formula; case; functional; shortest P-Ru distance from the solute [Å]; shortest P-Al distance from the solute [Å]; Bader charge of the P solute [e]; Voronoi volume of the P solute [Å³]
phosphorus substituting for aluminum at the Σ9 (221)[11̄0] symmetric tilt grain boundary in CsCl-type RuAl; most stable site, one solute atom per 0.80 nm²; r²SCAN; 2.22; 2.78; -0.43; 12.0